Computed values

orthorhombic ordered ZnGa₀.₅Al₂.₅ (Cmcm) by DFT-r2SCAN => mean Bader charge (Zn) -0.45 e, mean Bader charge (Ga) -0.76 e, mean Bader charge (Al) 0.33 e
SrIr2PdGa4 (R-3m) by DFT-r2SCAN => mean Bader charge (Sr) 1.37 e, mean Bader charge (Ir) -1.26 e, mean Bader charge (Pd) -0.39 e, mean Bader charge (Ga) 0.39 e
tetragonal HfNbAg₂Ge₄ (hafnium niobium silver germanide) (P4mm) by DFT-r2SCAN => mean Bader charge (Hf) 1.54 e, mean Bader charge (Nb) 1.07 e, mean Bader charge (Ag) -0.17 e, mean Bader charge (Ge) -0.57 e
rhombohedral SrPd₂CuGa₄ intermetallic (R3̄m) by DFT-r2SCAN => mean Bader charge (Sr) 1.37 e, mean Bader charge (Pd) -0.87 e, mean Bader charge (Cu) -0.06 e, mean Bader charge (Ga) 0.11 e
Fe3Sb (Fm-3m) by DFT-r2SCAN => mean Bader charge (Fe) 0.09 e, mean Bader charge (Sb) -0.26 e
Pb2LuAl3O8 (Pn-3m) by DFT-r2SCAN => mean Bader charge (Pb) 1.35 e, mean Bader charge (Lu) 2.27 e, mean Bader charge (Al) 2.57 e, mean Bader charge (O) -1.59 e
monoclinic Na₄NpO₂(CO₃)₃ (Cc) by r²SCAN+U => mean Bader charge (Na) 0.90 e, mean Bader charge (Np) 2.87 e, mean Bader charge (C) 2.37 e, mean Bader charge (O) -1.23 e
orthorhombic VOCl₃ (Pnma) by r²SCAN+rVV10 => mean Bader charge (V) 2.03 e, mean Bader charge (O) -0.70 e, mean Bader charge (Cl) -0.44 e
orthorhombic LaCm₃O₄Cl₄ (Amm2) by DFT-r2SCAN => mean Bader charge (La) 2.13 e, mean Bader charge (Cm) 2.10 e, mean Bader charge (O) -1.33 e, mean Bader charge (Cl) -0.78 e
monoclinic Ag₃Au₂In intermetallic (C2/c) by DFT-r2SCAN => mean Bader charge (Ag) 0.05 e, mean Bader charge (Au) -0.40 e, mean Bader charge (In) 0.66 e
tetragonal dinickel germanide (P4/nmm) by DFT-r2SCAN => mean Bader charge (Ni) -0.03 e, mean Bader charge (Ge) 0.06 e
cubic ScMgZrIr intermetallic (F4̄3m) by DFT-r2SCAN => mean Bader charge (Sc) 1.53 e, mean Bader charge (Mg) 1.38 e, mean Bader charge (Zr) 1.21 e, mean Bader charge (Ir) -4.12 e
La3Cu2In4 (C2/m) by DFT-r2SCAN => mean Bader charge (La) 1.38 e, mean Bader charge (Cu) -0.68 e, mean Bader charge (In) -0.70 e
orthorhombic SrZnGa intermetallic (Imm2) by DFT-r2SCAN => mean Bader charge (Sr) 1.31 e, mean Bader charge (Zn) -0.53 e, mean Bader charge (Ga) -0.78 e
rhombohedral Sr₂Be₂SnO₆ (strontium beryllium tin oxide) (R3̄m) by DFT-r2SCAN => mean Bader charge (Sr) 1.63 e, mean Bader charge (Be) 1.74 e, mean Bader charge (Sn) 2.60 e, mean Bader charge (O) -1.56 e
β-strontium orthosilicate (P2₁/c) by DFT-r2SCAN => mean Bader charge (Sr) 1.63 e, mean Bader charge (Si) 3.29 e, mean Bader charge (O) -1.64 e